Compound; System; Functional; Remark; Mean O-Cu ICOHP (added O bonded to 3 Cu, in an fcc hollow) [eV]; Mean O-Cu bond order ICOBI (added O bonded to 3 Cu, in an fcc hollow)
O-covered Cu(111) at a coverage of 4.6 O atoms/nm², starting from the clean surface; lateral cell area of 0.66 nm²; r²SCAN+rVV10; from a provisional projection; -2.58; 0.31